HSE gives an O vacancy near the interface of SiO₂ on Si₀.₅Ge₀.₅(001) at the in-plane lattice constant of Si (0.9 Å into the Si0.5Ge0.5 from interface 1, total charge +1, reaction: Si-H-Si → Si-Si + H on a nearby anion) (remark: one path at one site in one model; not checked against measurements) a forward energy barrier of 1.79 eV, a barrier height for the reverse reaction of 1.01 eV and a ΔE = E_final − E_initial of 0.78 eV. r2SCAN+rVV10 gives an O atom (bonded to C, and to Ru of the surface) of intact adsorbed CO2 on Ru(0001), with a quarter layer of O in hcp hollows (2×2) (coverage 0.99 per nm²) a d(O–C) of 1.17 Å, an O–Ru(surf) bond length of 2.40 Å and a vertical offset Δz from the highest non-H atom of the pre-adsorption surface of 1.2 Å. CCSD(T)//ωB97X-D3(BJ) predicts that the gas-phase dissociative electron attachment e⁻ + AsO2Br → AsO2⁻ + Br (remark: not checked against measurements) has a thermochemical threshold at 0 K of -1.44 eV. transition-state theory on r2SCAN+rVV10 predicts that the reaction [C4H10O3P]H* + Hf(MeCp)2Me(OMe) → [C4H10O3P]Hf(MeCp)2(OMe)* + CH4 (Hf(MeCp)2Me(OMe) = methoxo(methyl)bis(methylcyclopentadienyl)hafnium) at a full inhibitor layer of butylphosphonic acid (bound by BuPO3H2 → PC4H10O3* + ½ H2; 5.4 per nm²), less one molecule per cell, on clean W(110) (1.48 nm² periodic slab, gas held at 10 Pa) (remark: not checked against measurements; a spectator ligand has slipped on or left its metal; the reference layer relaxed to a lower form; with estimated vibrations) has a log10 kr (reverse reaction, kr in s⁻¹) at 250 °C of 7.5. r2SCAN+rVV10 gives a fully strained (unrelaxed in-plane) epitaxial Pt layer on Al(110) (remark: this method missed its lab check on wetting; the first layer mixes with or tears the substrate; a form with a torn or sheared substrate is lower) a ΔE per atom for adding monolayer 3 from unstrained bulk metal of 0.04 eV and an energy to add 2 monolayers together from the unstrained bulk metal, per cell with one atom in each of -1.14 eV. HSE06-D3//r2SCAN+rVV10 gives H₂S on the fluorinated (111) surface of bixbyite In₂O₃ carrying 3.4 bridging F atoms per nm² (adsorbed without dissociation, 0.56/nm²) (remark: not checked against measurements; at best metastable, as a reacted form is lower in r2SCAN+rVV10) an electronic adsorption energy ΔE_ads, exothermic negative of -0.92 eV. ωB97M-V//ωB97X-D3(BJ) predicts that gaseous Ir(C2H4) (name: (ethylene)iridium) (remark: a ground state's spin is unsure; spin-contaminated) has an E(anion, optimized) − E(anion, neutral geometry) of -0.03 eV. r²SCAN predicts that the Σ17 (530)[001] symmetric tilt grain boundary in bcc Nb has a d_min(Nb-Nb) of 2.57 Å. B3LYP-D4/C-PCM with no outer waters predicts that [Ga(C₆H₅O₇)(OH)(H₂O)₂]⁻ in aqueous solution (octahedral, singlet, ligand bound by 1 alcohol O and 2 carboxyl O, protonated at carboxyl O; ligand, in any protonation state: citrate) has a highest vibrational wavenumber in the harmonic approximation of 3818 cm^-1. r2SCAN ΔSCF predicts that an O atom (neighbours Ga at 1.89 Å (which has 5 O), Zn at 2.20 Å (4 O), In at 2.20 Å (6 O), In at 2.21 Å (5 O), Zn at 2.47 Å (4 O); 2.78 Å from the defect) at an O vacancy holding one H (charge +1; as H on metal; the missing O was bonded to 2 In and 2 Zn; nearest metals Zn at 1.7 Å, Zn at 2.0 Å, In at 2.1 Å, In at 3.0 Å and In at 3.5 Å) in a-InGaZnO₄ (cooling rate 270 K/ps) (remark: not checked against measurements; a learned potential made the glass; without the cell's charged background, about 0.2 eV higher per unit of positive charge) has an O 1s binding energy relative to the average for oxygen in the defect-free film of 0.30 eV. transition-state theory on HSE06-D3(BJ)//r2SCAN+rVV10 predicts that the reaction O-[C3H9Si]* + Ru(acac)2(CO)2 → O-Ru(acac)(CO)2* + [C3H9Si]acac (Ru(acac)2(CO)2 = bis(acetylacetonato)dicarbonylruthenium) at a full inhibitor layer of (dimethylamino)trimethylsilane (bound by SiMe3(NMe2) + H* → SiC3H9* + C2H7N; 0.7 per nm²) on methylated amorphous SiO2 (a model of SiOCH), with 2.8 Si-CH3 and 1.4 OH per nm² (1.45 nm² cell, gas at 10 Pa) (remark: not checked against measurements; one patch of a glass that a learned potential made; the slab may have a lower form; with estimated vibrations) has a log10 of the site-normalized net reaction rate in s⁻¹ at 150 °C, with competing channels neglected of -34.4, a log10 of the site-normalized net reaction rate in s⁻¹ at 250 °C, with competing channels neglected of -28.4 and a log10 of the site-normalized net reaction rate in s⁻¹ at 350 °C, with competing channels neglected of -24.4. GGA-PBEsol gives Nb₅Ni₄P₄ (niobium nickel phosphide) (#87) (r2SCAN lattice parameters and atomic positions) a ballistic conductance per unit area across the (001) plane of 0.358 ×10¹⁵ S/m², a ballistic conductance per unit area across the (100) plane of 0.313 ×10¹⁵ S/m², a ballistic conductance per unit area across the (110) plane of 0.318 ×10¹⁵ S/m², a ballistic conductance per unit area across the (101) plane of 0.352 ×10¹⁵ S/m² and a ballistic conductance per unit area across the (111) plane of 0.346 ×10¹⁵ S/m². HSE06 on r2SCAN geometries gives a Ga atom (bonded to 5 O; 2.63 Å from the defect) at interstitial H (charge +1; as a hydroxyl; nearest metals Zn at 2.4 Å, Zn at 2.5 Å, In at 2.6 Å, Ga at 2.6 Å and In at 2.7 Å) in amorphous In-Ga-Zn oxide (In:Ga:Zn = 1:3:2) (remark: such values missed their lab check; a learned potential made the glass) a ⁷¹Ga NMR quadrupolar coupling parameter C_Q of -9.0 MHz. harmonic transition-state theory on rev-vdW-DF2 gives the reaction Al(C2H5)(Cp)* → Al(Cp)* + C2H5* on Al-terminated θ-CuAl2(001) (remark: this method missed its lab check on barriers; the path may not begin at the reactant's pose) a log10 of the site-normalized backward rate constant in s⁻¹ at unit coverages, 300 °C of 7.2. optB88-vdW//r2SCAN+rVV10 gives the reaction Mo(NMe2)4 → Mo(NMe2)3* + NMe2* (with one of the surface's OH pulled off it and onto the Mo in the product's settled form, so that the unit has no bond to the surface; Mo(NMe2)4 = tetrakis(dimethylamido)molybdenum) on amorphous Al₂O₃ with 7.2×10¹⁴ OH/cm² (1.11 nm² supercell) (remark: r2SCAN+rVV10 missed its lab check on barriers; a higher saddle may lie on the way; a lower, reacted state exists; a structure isn't fully relaxed; crowded by its periodic images; one patch of a glass that a learned potential made; other bonds change too; the slab has a lower form) an energy barrier with respect to the adsorbed state of 1.43 eV. PBE0-D3(BJ)//ωB97X-D3(BJ) gives gaseous Rh(CO)3(NO) (name: tricarbonyl(nitrosyl)rhodium) (remark: not checked against measurements; the double hybrid and the other functionals disagree) a VIE of 8.85 eV and an adiabatic electron affinity of 1.63 eV. ωB97M-V/SMD//B3LYP-D4 with no outer waters gives the aqueous conversion of [TaOF3(OH)(H2O)]⁻ (distorted octahedral, singlet) to [TaF3(OH)3]⁻ (octahedral, singlet) (water gained or lost referenced to the liquid) (remark: not checked against measurements) a ΔG° at 25 °C of -3.8 kJ/mol. a mean-field microkinetic model on rev-vdW-DF2 (worse than guessing on published processes) predicts that thermal ALD of MoSi₂ with MoCl₅ precursor followed by SiH₄ co-reactant on MoSi₂(10-11) (hexagonal phase, Si termination) (doses: 10 Pa for 2 s then 100 Pa for 10 s, with 5 s purges) (remark: this model missed its lab check; some by-products' volatility is assumed; saturation is unsure, as dense layers rebuild the surface; etching; that may be false, as this functional puts deposition too far uphill; the amount may depend on the film's assumed reach) has a net growth per cycle (GPC) of Mo at 400 °C of -5.0 atoms/nm² and a net growth per cycle (GPC) of Si at 400 °C of -10 atoms/nm². HSE predicts that O at an interstitial site in amorphous Ga-Zn oxide (Ga:Zn = 5:1 at. ratio) (at a site where it rests at charge 0 as a peroxide ion, with O bonded to Zn at 2.05 Å, Ga at 2.11 Å, Ga at 2.34 Å, and O bonded to Ga at 1.83 Å, Fermi level at the conduction band minimum, against ½O2) (remark: a learned potential made the glass; not checked against measurements, and a related check on crystals missed; one site in one model) has a defect formation energy E^f[X^q] for q = 0 of 1.14 eV and a defect formation energy E^f[X^q] for q = -2 of -2.07 eV. transition-state theory with Eckart tunneling on ωB97M-V//ωB97X-D3(BJ) predicts that the oxygen-transfer redox reaction Pt(CH₃)₂(g) + N₂O(g) → PtO(CH₃)₂(g) + N₂(g) (remark: this method missed its lab check on rates) has a log10 of the ratio of reaction rate to collision rate at 100 °C in the high-pressure limit of -18.3, a log10 of the ratio of reaction rate to collision rate at 200 °C in the high-pressure limit of -15.1, a log10 of the ratio of reaction rate to collision rate at 300 °C in the high-pressure limit of -13.1 and a log10 of the ratio of reaction rate to collision rate at 400 °C in the high-pressure limit of -11.6. GGA-PBEsol gives the band of the symmetric B-H stretch of BH2 bonded to Ge and Si (one mode per cell) at the reacting site after the step B2H6(g) → BH3* + BH3(g) (at the two atoms of one dimer (bare Si and bare Ge)) on (2×1) Si(001) with H termination everywhere else (cell area 2.4 nm²) (remark: the product may have lower forms) a harmonic vibrational frequency of 2467 cm^-1. B2GP-PLYP-D3(BJ)//ωB97X-D3(BJ) gives the gas-phase dissociative ionization e⁻ + HfF4(thf) → HfF3(thf)⁺ + F + 2 e⁻ (thf: tetrahydrofuran) (remark: not checked against measurements) a thermochemical threshold at 0 K of 12.31 eV. ωB97M-V/C-PCM//B3LYP-D4 predicts that H₃O⁺-mediated Si–N hydrolysis in the SiN_x cluster model Si(NHSiH₃)(NH₂)₂-NH₂ in aqueous acid (with 3 extra explicit water molecules and 1 M etchant, via an associative route) (remark: this method missed its lab check; ωB97M-V's Si-N barriers are far below those from measured etch rates) has a maximum Gibbs energy rise from the reactants or any minimum to a later transition state at 25 °C of 28.5 kJ/mol and a common logarithm of the transition-state theory (TST) rate per bond per second in 1 molar etchant at 25 °C of 7.8. harmonic transition-state theory on rev-vdW-DF2 predicts that the reaction MoHCp(CO)3* + O* → MoH(CO)3* + cyclo[CH(O)CHCHCHCH]* on Mo(110) (remark: this method missed its lab check on barriers; only an estimate, as no saddle converged) has a log10 of the forward rate constant in site⁻¹ s⁻¹ at 200 °C and unit coverages of -17.8, a log10 of the forward rate constant in site⁻¹ s⁻¹ at 300 °C and unit coverages of -12.4, a log10 of the forward rate constant in site⁻¹ s⁻¹ at 400 °C and unit coverages of -8.6 and a log10 of the site-normalized backward rate constant in s⁻¹ at unit coverages, 300 °C of -0.6. rev-vdW-DF2 predicts that the reaction CH₃CN* + O* → CH₂CN* + OH* on the Ni(111) surface has a stretched C-H bond length in the TS geometry (bond breaking) of 1.49 Å, a d(H–O) at the transition state for the incipient bond of 1.17 Å, a ν‡ (magnitude of the imaginary frequency, fixed slab) of 1171 cm^-1, a q_Bader(ads) at the TS of -1.20 e and a zero-point energy contribution to the forward activation barrier of -0.15 eV. ωB97M-V//ωB97X-D3(BJ) predicts that POBr₂⁺ → PBr₂⁺ + O (gas phase) (remark: not checked against measurements) has a 0 K dissociation energy of 4.57 eV. PBE0-D3(BJ) predicts that the gas-phase reaction InMe2(StBu) → InMe2 + StBu (remark: not checked against measurements) has a bond dissociation energy at 298 K (as an enthalpy) of 305.0 kJ/mol and a reaction entropy at a temperature of 298 K and a pressure of 1 bar of 179 J/(mol K). RPBE ΔSCF on r2SCAN+rVV10 geometries predicts that a Zr atom (bonded to 4 O) of gaseous tetramethoxozirconium (Zr(OMe)4) (isolated molecule) (remark: its lab check passed, but lacked some of these elements; its calibration, in a metal, may not carry over; less sure for a transition metal in a compound) has a Zr 3d5/2 core ionization energy (vacuum-level reference, calibrated using one measured peak) of 186.65 eV. optB88-vdW//PBE0-D3(BJ) predicts that the gas-phase reaction Al(CH3CH(CH2)CH3)2(EtCp) → AlH(CH3CH(CH2)CH3)(EtCp) + CH3C(CH2)CH3 (remark: the same calculation in ωB97M-V missed its lab check on main-group barriers) has an activation enthalpy at 298 K (one step) of 108.5 kJ/mol. HSE gives an adatom of S on free-standing monolayer MoS2 (2H) under 4% biaxial tension (remark: such sites, shapes and spins missed their lab check) a net spin magnetic moment (q = 0) of 0.0 Bohr magnetons. r2SCAN+rVV10//rev-vdW-DF2 predicts that the reaction TiI4* + Al* → TiI3* + AlI* on Al-terminated γ-TiAl(110) (remark: this method puts whole depositions too far uphill; the energy of spin polarization is rev-vdW-DF2's; an adsorbed state has a lower form, perhaps behind a barrier; the slab's lower magnetic state isn't used) has a reaction energy for separately adsorbed reactants and products of -2.50 eV. r2SCAN on HSE06 geometries gives the vacancy–vacancy complex (VSi–VGe) in zincblende SiGe (#216) (an ordered alloy, charge -3, spin 1/2, about C1 symmetry, nucleus: Si with 3 Ge at 2.48 to 2.60 Å and 1 Si at 2.80 Å, 4.29 Å from the atom with the most spin) (remark: sensitive to the k-mesh) a spin density integrated over the atom's Voronoi cell of -0.004 electrons.